{"formula": "Ba2LaRuO6", "sg": "P-1", "case": "Mg substituting for La, 1 in 4", "xc": "vdW-DF-C09", "remark": "not the ground state", "total spin moment per cell [Bohr magnetons]": 10.91}
{"formula": "SnTeS4", "case": "Bi substituting for Sn in a sheet, 1 in 12", "xc": "r2SCAN", "remark": "doubtful", "total spin moment per cell [Bohr magnetons]": 1}
{"formula": "YScO2", "sg": "R-3m, #166", "case": "neutral O interstitial (O_i), supercell of 28 atoms", "xc": "r2SCAN", "total spin moment per cell [Bohr magnetons]": 0.074, "largest atomic spin magnetic moment [Bohr magnetons]": 0.021}
{"formula": "CaMg2Ti2O7", "sg": "Imm2, #44", "case": "neutral Ti interstitial (Ti_i), supercell of 24 atoms", "xc": "r2SCAN", "remark": "doubtful: the moment doesn't fit the electron count, so bands are partly filled on this k-mesh", "total spin moment per cell [Bohr magnetons]": 3.25, "largest atomic spin magnetic moment [Bohr magnetons]": 0.719}